First-principles data

crystal; symmetry; case; functional; remark; result
In6PtSr2 (0001); P-3m1; film 12.6 angstroms in thickness; r2SCAN+SOC; -; E_vac − EF 4.22 eV
SnNi3Pt4 (100); I4/mmm; film 9.7 angstroms in thickness; DFT-PBEsol; -; "mean NN distance 2.582 Å; vertical distance between the film's topmost and bottommost nuclei 8.258 Å; shortest interatomic distance 2.528 Å"
Hf3S2SeTe3; Cm; neutral Va_Hf (next to 3 S, 2 Se and 1 Te), 27-atom host supercell, chemical potentials taken from the elemental phases; rVV10; doubtful: the cell, or its vacuum, may be too small for this result; defect formation energy 4.81 eV
Ni2Ta3; I4/mmm; neutral Va_Ta (14-fold site), periodic cell with 25 atoms; DFT-PBEsol; -; density of electronic states g(E) within roughly 0.4 eV on either side of the Fermi level 0.819 states/eV per atom
GeSi11; C222; Bi_Ge, 1 out of 4; optB86b-vdW; -; "calculated max. energy gap near EF 0.424 eV; calculated E_LUMO − E_HOMO 0.000 eV"
NaCl-type thorium mononitride (001); -; film 15.4 angstroms in thickness; DFT (r2SCAN); -; density of electronic states g(E) within roughly 0.2 eV on either side of the Fermi level 0.439 states/eV per atom
SnYMg14; Amm2; Cd_Mg (site 4 of 7), 1 out of 42; OFR2; doubtful: it includes the strain energy of another functional's geometry; substitution energy E_sub -0.29 eV
Zn3Be3SeTe5; P3m1; Bi_Te (site 5 of 5), 1 out of 15; hybrid DFT (HSE06); -; "calculated max. energy gap near EF 1.147 eV; calculated E_LUMO − E_HOMO 0.000 eV"